Simulation summary

Crystal; Symmetry; Case; Theory; V/N [Å3/atom]
MoC; P63/mmc; at 10 GPa; r²SCAN; 10
ZrI4; C2/c; -; PET-OMAD-S+D3(BJ) (machine-learned potential); 35
Pb2NbZrO6; P4/mmm; -; PBEsol; 14
monoclinic LaYTa2O8; No. 3; biaxial ε∥ = +1%, (010) plane; PBEsol; 13